compound  space group  method  remark  formation enthalpy [eV/atom]
ScAgSn  P63mc  WC  doubtful: it includes the strain energy of another functional's geometry  -0.54
monoclinic InAu4Ag2  Cm, monoclinic  PBEsol  -  -0.11
monoclinic ZrHf5C  Cm, monoclinic  PBEsol  -  -0.25
monoclinic GaInPt10  C2/m, monoclinic  r2SCAN  -  -0.28